First-principles data

According to LAK on r²SCAN geometries, an O atom (bonded to 1 In, 1 Ga and 1 Zn; 2.39 Å from the defect) at an O vacancy holding one H (charge -1; as H on metal; the missing O was bonded to 2 Ga and 2 Zn; nearest metals Zn at 1.3 Å, Zn at 1.6 Å, Ga at 2.3 Å, In at 2.8 Å and Ga at 3.2 Å) in InGaZnO4 (amorphous, quench rate = 3 K/ps) (remark: such values missed their lab check; a learned potential made the glass; it may ionize in a larger cell; metals trap two of the electrons, and in HSE06 such forms are almost never as stable as charge +1) has a ¹⁷O C_Q of -3.67 MHz.